Calculated properties

KAlBi [P2₁/m] by r2SCAN meta-GGA => formation energy -0.30 eV/atom
Bi₃InTe₆ [Pm] by r2SCAN+rVV10 => formation energy -0.29 eV/atom
ZnFeInO₄ [P4₁22] by r2SCAN+U => formation energy -1.73 eV/atom
Cs₂CuO₂ [P6/mmm] by r2SCAN+U+rVV10 => formation energy -0.92 eV/atom
WRhP [Pnma], spin-restricted by r2SCAN+rVV10 => formation energy -0.44 eV/atom
Mg₂TiVN₄ [I-4m2] by DFT (PBEsol) => formation energy -1.20 eV/atom
SnSb₂Se₃S [Pmc2₁] by r2SCAN+rVV10 => formation energy -0.34 eV/atom
SrMgIn2O5 [P21] by r2SCAN meta-GGA => formation energy -2.33 eV/atom
La₂PdSiO₆ [P2₁/c] by r2SCAN meta-GGA => formation energy -2.93 eV/atom
Mo₂B₂O₉ [C2] by r2SCAN meta-GGA => formation energy -2.20 eV/atom
PrH₃ (praseodymium trihydride) [C2/m] by r2SCAN meta-GGA => formation energy -0.60 eV/atom
PdGaS₃ [P2/c] by r2SCAN+rVV10 => formation energy -0.56 eV/atom